When n-type conduction in GeO in No. 29 is calculated with HSE06 + SOC, the maximum power factor divided by relaxation time at 300 K is 23 ×10¹⁰ W/(m K² s), the maximum power factor divided by relaxation time at 600 K is 65 ×10¹⁰ W/(m K² s) and the maximum power factor divided by relaxation time at 900 K is 100 ×10¹⁰ W/(m K² s).
When n-type conduction in CsPt2Se3 in No. 166 is calculated with HSE06 + SOC, the maximum power factor divided by relaxation time at 300 K is 9.5 ×10¹⁰ W/(m K² s), the maximum power factor divided by relaxation time at 600 K is 25 ×10¹⁰ W/(m K² s) and the maximum power factor divided by relaxation time at 900 K is 38 ×10¹⁰ W/(m K² s).
We ran r2SCAN + SOC on holes in 15R-SiC in R3m and found that its maximum power factor divided by relaxation time at 300 K is 13 ×10¹⁰ W/(m K² s), its maximum power factor divided by relaxation time at 600 K is 33 ×10¹⁰ W/(m K² s) and its maximum power factor divided by relaxation time at 900 K is 54 ×10¹⁰ W/(m K² s).
When hole-type charge carriers in Hf2N2O in No. 139 is calculated with r2SCAN + SOC, the maximum power factor divided by relaxation time at 300 K is 48 ×10¹⁰ W/(m K² s), the maximum power factor divided by relaxation time at 600 K is 91 ×10¹⁰ W/(m K² s) and the maximum power factor divided by relaxation time at 900 K is 130 ×10¹⁰ W/(m K² s).
We ran r2SCAN + SOC on electrons in Na3SmBr6 in R-3 (remark: The electrons are so heavy that they may hop rather than move in bands, which the calculation assumes) and found that its maximum power factor divided by relaxation time at 300 K is 8.8 ×10¹⁰ W/(m K² s), its maximum power factor divided by relaxation time at 600 K is 8.0 ×10¹⁰ W/(m K² s) and its maximum power factor divided by relaxation time at 900 K is 6.9 ×10¹⁰ W/(m K² s).
We ran HSE06 + SOC on n-type conduction in AsGaGeSe in No. 156 and found that its maximum power factor divided by relaxation time at 300 K is 22 ×10¹⁰ W/(m K² s), its maximum power factor divided by relaxation time at 600 K is 62 ×10¹⁰ W/(m K² s) and its maximum power factor divided by relaxation time at 900 K is 100 ×10¹⁰ W/(m K² s).
We ran r2SCAN + SOC on hole-type charge carriers in Cd7HgTe8 in No. 216 (remark: The undoped crystal's own electrons and holes change the coefficient by 10 μV/K or more up to 10¹⁸ per cm³ at 900 K, and the second set's often at heavier doping and lower temperature too. Those values hang on the gap, and on giving electrons and holes the same relaxation time. r2SCAN usually makes a gap too narrow. HSE06 gives these bands a gap of 1.00 eV) and found that its maximum power factor divided by relaxation time at 300 K is 5.5 ×10¹⁰ W/(m K² s), its maximum power factor divided by relaxation time at 600 K is 16 ×10¹⁰ W/(m K² s) and its maximum power factor divided by relaxation time at 900 K is 28 ×10¹⁰ W/(m K² s).
We ran HSE06 + SOC on n-type conduction in BiInTe in No. 62 and found that its maximum power factor divided by relaxation time at 300 K is 7.5 ×10¹⁰ W/(m K² s), its maximum power factor divided by relaxation time at 600 K is 23 ×10¹⁰ W/(m K² s) and its maximum power factor divided by relaxation time at 900 K is 42 ×10¹⁰ W/(m K² s).
When n-type conduction in antiperovskite NPSr3 in No. 221 is calculated with HSE06 + SOC, the maximum power factor divided by relaxation time at 300 K is 5.2 ×10¹⁰ W/(m K² s), the maximum power factor divided by relaxation time at 600 K is 15 ×10¹⁰ W/(m K² s) and the maximum power factor divided by relaxation time at 900 K is 31 ×10¹⁰ W/(m K² s).
We ran HSE06 + SOC on electrons in MgCdGe2P4 in I-4 and found that its highest power factor normalised by the relaxation time at 300 K with a Seebeck coefficient of magnitude no less than 100 microvolts per K is 18 ×10¹⁰ W/(m K² s).
When hole-type charge carriers in BiOS in No. 139 is calculated with HSE06 + SOC, the maximum power factor divided by relaxation time at 300 K is 53 ×10¹⁰ W/(m K² s), the maximum power factor divided by relaxation time at 600 K is 91 ×10¹⁰ W/(m K² s) and the maximum power factor divided by relaxation time at 900 K is 120 ×10¹⁰ W/(m K² s).
When electrons in Ca3LaP2N in Immm is calculated with r2SCAN + SOC (remark: The undoped crystal's own electrons and holes change the coefficient by 10 μV/K or more up to 10¹⁸ per cm³ at 900 K, and the second set's often at heavier doping and lower temperature too. Those values hang on the gap, and on giving electrons and holes the same relaxation time. r2SCAN usually makes a gap too narrow. HSE06 gives these bands a gap of 1.41 eV), the maximum power factor divided by relaxation time at 300 K is 4.3 ×10¹⁰ W/(m K² s), the maximum power factor divided by relaxation time at 600 K is 13 ×10¹⁰ W/(m K² s) and the maximum power factor divided by relaxation time at 900 K is 28 ×10¹⁰ W/(m K² s).
We ran HSE06 + SOC on n-type conduction in Al2BiS4 in No. 126 and found that its maximum power factor divided by relaxation time at 300 K is 5.9 ×10¹⁰ W/(m K² s), its maximum power factor divided by relaxation time at 600 K is 7.2 ×10¹⁰ W/(m K² s) and its maximum power factor divided by relaxation time at 900 K is 6.2 ×10¹⁰ W/(m K² s).
When n-type conduction in F5InSr in No. 15 is calculated with r2SCAN + SOC, the maximum power factor divided by relaxation time at 300 K is 3.3 ×10¹⁰ W/(m K² s), the maximum power factor divided by relaxation time at 600 K is 9.0 ×10¹⁰ W/(m K² s) and the maximum power factor divided by relaxation time at 900 K is 16 ×10¹⁰ W/(m K² s).
When electrons in Zn2Sn2SbP3 in C2 is calculated with r2SCAN + SOC (remark: The undoped crystal's own electrons and holes change the coefficient by 10 μV/K or more up to 10¹⁸ per cm³ at 900 K, and the second set's often at heavier doping and lower temperature too. Those values hang on the gap, and on giving electrons and holes the same relaxation time. r2SCAN usually makes a gap too narrow. HSE06 gives these bands a gap of 1.00 eV), the highest power factor normalised by the relaxation time at 300 K with a Seebeck coefficient of magnitude no less than 100 microvolts per K is 3.1 ×10¹⁰ W/(m K² s) and the highest power factor normalised by the relaxation time at 600 K with a Seebeck coefficient of magnitude no less than 100 microvolts per K is 30 ×10¹⁰ W/(m K² s).
We ran r2SCAN + SOC on holes in RuIn3 in P42/mnm (remark: The undoped crystal's own electrons and holes change the coefficient by 10 μV/K or more up to 10¹⁹ per cm³ at 600 K and up to 10²⁰ at 900 K, and the second set's often at heavier doping and lower temperature too. Those values hang on the gap, and on giving electrons and holes the same relaxation time. HSE06 gives these bands a gap of 0.56 eV) and found that its maximum power factor divided by relaxation time at 300 K is 9.2 ×10¹⁰ W/(m K² s), its maximum power factor divided by relaxation time at 600 K is 27 ×10¹⁰ W/(m K² s) and its maximum power factor divided by relaxation time at 900 K is 42 ×10¹⁰ W/(m K² s).